Computed values

crystal; symmetry; experimental value; functional; result
YScMnNiIr; P21/c; -; r²SCAN; "calculated density 8.02 g/cm^3; ΔE vs. competing phases 27 meV/atom; cohesive energy per atom 5.23 eV/atom; D(E_F) 0.50 per eV per atom"
Be2PCl; I-42d; -; r²SCAN; "calculated density 2.18 g/cm^3; ΔE vs. competing phases 155 meV/atom; cohesive energy per atom 3.74 eV/atom"
CaMn2Au4; I4/mmm, no. 139; -; r²SCAN; "calculated density 11.90 g/cm^3; ΔE vs. competing phases -10 meV/atom; cohesive energy per atom 3.71 eV/atom; D(E_F) 0.39 per eV per atom"
NaIn4Bi3; P-3m1, no. 164; -; r2SCAN+rVV10; "calculated density 6.61 g/cm^3; ΔE vs. competing phases 60 meV/atom; cohesive energy per atom 2.49 eV/atom; D(E_F) 0.22 per eV per atom"
Mn3Ga3C; Pbcm, no. 57; -; PBEsol; "calculated density 7.92 g/cm^3; ΔE vs. competing phases 110 meV/atom; D(E_F) 0.52 per eV per atom"
Ni5B3; C2/m, no. 12; -; r²SCAN; "calculated density 7.92 g/cm^3; cohesive energy per atom 5.50 eV/atom; D(E_F) 0.352 per eV per atom"
W3Be4B4; Immm, no. 71; -; r²SCAN; "calculated density 10.73 g/cm^3; ΔE vs. competing phases 87 meV/atom; cohesive energy per atom 6.02 eV/atom; D(E_F) 0.13 per eV per atom"
AuInHfF6; P21/c, no. 14; -; r²SCAN; "calculated density 7.48 g/cm^3; ΔE vs. competing phases 52 meV/atom; cohesive energy per atom 5.01 eV/atom; D(E_F) 0.04 per eV per atom"
BaSc2Sn3; Pmma, no. 51; -; r²SCAN; "calculated density 5.36 g/cm^3; ΔE vs. competing phases 287 meV/atom; cohesive energy per atom 3.77 eV/atom; D(E_F) 0.72 per eV per atom"
Mg2CrAu; P21/m; -; r²SCAN; "calculated density 6.89 g/cm^3; ΔE vs. competing phases 52 meV/atom; cohesive energy per atom 2.91 eV/atom; D(E_F) 0.35 per eV per atom"
CuCoIn2Se5; P1; -; r2SCAN+rVV10; "calculated density 5.98 g/cm^3; ΔE vs. competing phases 47 meV/atom; cohesive energy per atom 3.59 eV/atom; D(E_F) 0.19 per eV per atom"
Zn4HfN4; Pnma; -; r²SCAN; "calculated density 7.61 g/cm^3; ΔE vs. competing phases 37 meV/atom; cohesive energy per atom 3.99 eV/atom"
CsAgSn2; Fd-3m, no. 227; -; r²SCAN; "calculated density 5.46 g/cm^3; ΔE vs. competing phases 57 meV/atom; cohesive energy per atom 2.69 eV/atom; D(E_F) 0.14 per eV per atom"
Ti2TcO6; C2/m, no. 12; -; r²SCAN; "calculated density 4.57 g/cm^3; ΔE vs. competing phases 59 meV/atom; cohesive energy per atom 6.34 eV/atom"
schafarzikite (FeSb2O4); -; density = 5.53 g/cm³ (schafarzikite, single crystal); r2SCAN+U+rVV10; "calculated density 5.52 g/cm^3; ΔE vs. competing phases -9 meV/atom"
AgZn3ScSe5; P3m1; -; r2SCAN+rVV10; "calculated density 5.55 g/cm^3; ΔE vs. competing phases 46 meV/atom; cohesive energy per atom 3.56 eV/atom"